DFT results

Compound & Symmetry & Case & Theory & Remark & Result & lab value \\
\hline
ordered PdGe0.5Si0.5 & P21/m & - & PBEsol & - & ΔHf -0.56 eV atom⁻¹ & - \\
RuNiGe & P63/mmc & - & PBEsol & - & mean atomic volume 12.7 Å3/atom & - \\
LiNi2Si3 & I41/amd & - & PBE & - & mean atomic volume 11.7 Å3/atom & - \\
W2CrO9 & P4/mmm & on the lattice of W2MoO9 & PBEsol & - & DOS within ~0.4 eV of EF 0.397 states/eV per atom; spin polarization ratio near the Fermi energy -14.56 %; largest atomic spin magnetic moment 0.173 Bohr magnetons & - \\
Hf2NbTa2C5 & Imm2 & under +1.5% shear between [100] and [001] & PET-OMAD-S (machine-learned potential) & - & E_strained − E_unstrained 1.950 meV per atom; shear stress τ 3.651 GPa & - \\
alarsite (aluminum arsenate) & - & - & PBE & doubtful & orientationally averaged effective hole mass (harmonic average) 4.019 mₑ & - \\
PTO (PbTiO3) & Pm-3m & keeping the PbZrO3 lattice & PBE & - & Hill-averaged shear modulus GH 51.25 GPa; E_Hill 126.7 GPa; C11 119.2 GPa; C12 60.53 GPa; C44 74.40 GPa & unstrained PbTiO3 (P4mm): Young's modulus = 81 GPa (298 K); unstrained PbTiO3 (cubic paraelectric, Pm-3m): C11 = 234 GPa (783 K), C44 = 62 GPa (783 K) \\
ordered Ta0.5Nb0.5Ru3 & P4/mmm & (001)-plane biaxial strain: +0.8% & LDA & - & a-axis lattice constant 3.852 angstrom; lattice constant c 7.573 angstrom; density 13.01 g cm⁻³; avg. NN distance rNN 2.701 angstrom; minimum first-shell distance around Nb 2.701 angstrom; longest Nb bond length in the first coordination shell 2.724 angstrom & - \\
MgSc2ZrO6 & P21/c & - & MACE-MPA-0 (machine-learned potential) & without LO-TO splitting & highest phonon wavenumber at q = 0 (without LO–TO splitting) 672 cm-1 & - \\
ordered Ta0.5Nb0.5C & P-3m1 & - & PBEsol & - & DOS within ~0.4 eV of EF 0.327 states/eV per atom & - \\
LiTaF3 & R-3 & - & PBEsol & doubtful & orientationally averaged effective hole mass (harmonic average) 0.224 mₑ & - \\
Ti4CN3 & Pm-3m & at 10 GPa & BLYP & - & mean atomic volume 9.7 Å3/atom & - \\
K4AgAuBi2 & C2/m & (100)-plane biaxial strain: -0.5% & PBE+D3(BJ) & - & computed band gap 1.10 eV & - \\
Ti4C3 & R-3m & - & PBEsol & - & ΔHf -0.55 eV atom⁻¹ & - \\
GaPb3 & P63/mmc & +3% biaxial strain in the (0001) plane & PBE & doubtful & E_strained − E_unstrained 10.25 meV per atom & - \\
Rh2NiCu & Cm & -1.5% uniaxial strain along [100] & LDA & - & mean atomic volume 12.0 Å3/atom & - \\